## CsV3F9 (P6/mmm)
r2SCAN+U results
unscreened Drude plasma energy: 1.15 eV
minimum unscreened ħω_p over polarizations: 0.64 eV
lowest plasmon frequency: 1.12 eV
interband threshold energy E_ib: 5.40 eV
energy width of the transparent range above the plasmon: 4.28 eV
solar-weighted absorptance of an optically thick sample: 91 %